Relaxed structures from a DFT study of a C dangling bond (backed by three Si) near the interface of SiO2 on 4H-SiC(1-100)

They can include metastable forms and reference structures, such as a clean host or a free molecule. Learned potentials proposed many of the starting structures, and made any amorphous part.

A reaction's end (C80H5O69Si112, net moment 1 μB), relaxed in HSE06:
266
Lattice="12.3112 0 0 0 10.0772 0 -0.1149 0.7693 25.09" pbc="T T T"
Si 7.623 5.164 0.2
Si 4.526 5.276 0.188
C 7.764 7.069 0.212
C 4.607 7.189 0.168
H 3.036 10.024 0.19
Si 1.478 5.29 0.332
C 1.49 7.18 0.255
Si 10.747 5.141 0.371
C 10.741 7.033 0.382
Si 3.026 2.782 1.135
C 9.15 4.538 1.145
C 6.073 4.573 1.065
Si 3.057 7.758 1.144
Si 6.166 7.767 1.068
Si 12.294 2.645 1.175
Si 6.096 2.688 1.154
Si 9.184 2.693 1.244
C 12.299 4.532 1.191
C 3.034 4.675 1.198
Si 9.213 7.753 1.214
Si 12.28 7.756 1.198
C 3.043 9.626 1.213
C 9.191 9.649 1.2
C 12.234 9.634 1.213
C 6.168 9.651 1.178
Si 4.592 0.2 2.036
C 1.529 2.083 2.043
C 4.549 2.098 2.015
Si 1.499 0.19 2.056
Si 7.664 0.186 2.106
Si 10.722 0.182 2.112
C 7.632 2.082 2.081
C 10.742 2.077 2.086
Si 6.108 5.214 2.885
Si 9.178 5.208 2.928
C 3.053 7.135 2.93
C 6.148 7.113 2.865
Si 3.044 5.248 2.96
Si 12.281 5.197 2.961
C 9.206 7.104 2.962
C 12.284 7.097 2.955
Si 1.511 2.703 3.824
Si 4.568 2.706 3.806
Si 7.649 2.703 3.839
Si 10.74 2.7 3.844
C 4.583 4.597 3.814
C 7.641 4.591 3.811
C 10.725 4.587 3.825
Si 1.511 7.743 3.834
Si 4.602 7.749 3.792
Si 7.662 7.732 3.821
Si 10.746 7.728 3.847
C 1.498 9.631 3.832
C 4.593 9.637 3.815
C 1.51 4.593 3.851
C 7.666 9.62 3.858
C 10.734 9.617 3.865
Si 3.046 0.181 4.706
Si 6.121 0.184 4.715
Si 9.201 0.178 4.742
Si 12.278 0.181 4.73
C 3.042 2.077 4.705
C 6.109 2.077 4.696
C 9.197 2.076 4.723
C 12.28 2.078 4.716
Si 1.501 5.223 5.623
Si 4.584 5.224 5.589
Si 7.654 5.223 5.592
Si 10.732 5.222 5.602
C 1.507 7.117 5.615
C 4.594 7.12 5.578
C 7.663 7.114 5.596
C 10.742 7.112 5.617
Si 3.037 2.702 6.474
Si 6.119 2.7 6.462
Si 9.204 2.702 6.495
Si 12.271 2.703 6.487
C 3.048 4.593 6.499
C 6.115 4.588 6.468
C 9.199 4.591 6.485
C 12.263 4.593 6.502
Si 3.054 7.738 6.487
Si 6.129 7.742 6.477
Si 9.203 7.74 6.495
Si 12.276 7.739 6.508
C 3.042 9.627 6.483
C 6.126 9.629 6.485
C 9.209 9.628 6.509
C 12.276 9.627 6.502
C 4.583 2.074 7.327
C 1.491 2.076 7.358
C 7.658 2.076 7.354
C 10.745 2.084 7.397
Si 1.501 10.259 7.377
Si 4.584 10.256 7.356
Si 7.666 10.26 7.373
Si 10.746 10.263 7.399
Si 6.116 5.221 8.234
C 6.138 7.113 8.245
Si 3.047 5.219 8.284
Si 9.203 5.225 8.264
Si 12.255 5.222 8.283
C 3.056 7.114 8.272
C 9.205 7.118 8.27
C 12.267 7.115 8.291
Si 1.48 2.694 9.126
Si 4.587 2.701 9.078
Si 7.658 2.704 9.12
C 1.482 4.584 9.149
C 7.65 4.592 9.095
Si 4.616 7.728 9.142
C 4.59 9.612 9.12
C 7.675 9.63 9.143
Si 10.746 2.71 9.185
C 4.602 4.59 9.166
C 10.72 4.602 9.211
Si 1.507 7.739 9.154
Si 7.669 7.745 9.151
Si 10.724 7.745 9.185
C 1.495 9.626 9.155
C 10.751 9.634 9.176
C 3.046 2.042 9.907
C 6.103 2.066 9.953
C 9.19 2.077 10.016
Si 3.054 10.223 10.006
Si 6.123 10.261 9.989
Si 9.211 10.271 10.044
C -0.021 2.094 10.105
Si -0.029 10.266 10.084
Si 7.641 5.231 10.839
Si 1.474 5.231 10.915
C 1.511 7.122 10.93
C 4.66 7.11 10.927
C 7.674 7.131 10.933
Si 4.641 5.216 10.975
Si 10.709 5.253 11.017
C 10.703 7.147 10.991
Si 3.028 2.695 11.602
Si 6.061 2.673 11.703
C 3.026 4.583 11.735
Si 9.202 2.683 11.786
C 6.2 4.545 11.847
C 9.111 4.561 11.779
Si 3.104 7.692 11.769
Si -0.038 7.757 11.806
Si 6.169 7.803 11.826
C 3.069 9.564 11.787
C 6.132 9.676 11.754
C 9.215 9.694 11.832
Si -0.02 2.748 11.919
C -0.054 4.644 11.924
Si 9.166 7.818 11.869
C -0.025 9.622 11.882
C 1.608 2.047 12.646
C 4.508 2.089 12.58
C 7.596 2.12 12.627
Si 4.586 10.277 12.641
C 10.729 2.084 12.707
Si 1.565 10.218 12.684
Si 7.642 10.331 12.661
Si 10.756 10.29 12.787
O 8.686 4.94 13.131
O 3.274 6.919 13.22
O 12.226 7.096 13.305
Si 2.978 5.331 13.438
Si 7.146 4.442 13.508
O 6.379 7.505 13.454
O 8.962 7.567 13.499
Si 0.072 5.502 13.611
H 10.661 2.475 13.731
O 2.115 2.523 13.926
O 7.307 2.832 13.864
H 4.626 9.827 14.047
Si 3.754 2.777 14.112
O 1.554 5.245 14.181
O 1.728 9.713 14.214
O 7.602 9.728 14.176
O 3.99 4.4 14.312
Si 7.65 8.102 14.326
O 10.816 9.833 14.362
O 6.623 5.116 14.842
O 11.385 5.087 14.81
O 4.186 2.086 15.479
O 2.788 7.74 15.745
Si 1.76 9.001 15.661
O 7.651 7.831 15.92
Si 11.182 9.418 15.889
O 0.233 8.533 15.956
Si 11.339 4.681 16.374
Si 6.104 5.16 16.367
O 11.021 3.098 16.459
O 5.073 6.409 16.456
O 9.953 8.682 16.603
O 2.287 10.097 16.744
O 11.509 0.622 16.796
Si 3.985 7.526 16.83
Si 4.198 2.837 16.912
O 5.484 3.786 16.95
O 2.955 3.851 17.108
O 0.453 4.925 17.141
O 10.132 5.447 17.104
O 4.625 9.022 17.084
O 7.429 5.265 17.232
Si 8.502 8.356 17.234
Si 11.696 2.035 17.473
O 0.933 2.423 17.718
Si 3.595 10.147 17.71
Si 1.532 3.922 17.845
O 4.188 1.565 17.918
Si 8.791 5.53 18.004
O 7.777 9.638 17.968
O 3.258 7.109 18.22
O 8.665 7.139 18.327
O 11.034 2.142 18.934
O 8.86 4.367 19.148
O 3.196 9.601 19.183
O 1.803 4.329 19.382
Si 8.006 10.206 19.505
Si 3.333 8.024 19.556
O 9.575 9.792 19.644
O 7.877 1.789 19.785
O 4.806 7.776 20.158
Si 8.541 3.255 20.316
O 11.691 8.178 20.368
Si 11.269 2.174 20.535
O 2.076 7.633 20.464
O 6.997 9.319 20.471
Si 10.662 9.386 20.763
Si 1.198 4.348 20.879
O 0.182 3.1 21.02
O 11.517 0.659 21.059
H 4.876 2.322 21.052
O 9.891 2.807 21.09
O 0.396 5.753 21.058
Si 0.612 7.36 21.077
Si 6.097 8.074 21.076
O 6.922 6.685 21.257
O 7.771 4.19 21.437
O 2.421 4.152 21.958
O 9.675 8.976 21.967
Si 7.788 5.651 22.173
O 9.227 6.429 22.363
O 5.479 8.356 22.535
O 0.63 7.9 22.586
Si 9.368 7.889 23.086
O 2.932 8.978 23.143
Si 2.733 4.51 23.506
Si 4.471 8.933 23.631
O 7.308 5.469 23.725
Si 1.403 8.793 23.665
O 0.758 10.3 23.707
O 4.083 5.419 23.769
O 4.966 10.494 23.763
O 7.645 0.898 23.885
O 10.489 0.867 23.919
O 1.451 5.421 23.925
O 7.998 8.236 23.93
H 10.683 5.496 24.05
O 10.642 8.11 24.068
Si 11.977 1.034 24.587
Si 6.171 1.116 24.577
Si 9.066 1.204 24.626
O 2.852 3.265 24.579
O -0.097 2.65 24.788
O 5.958 2.722 24.767
O 9.078 2.824 24.835
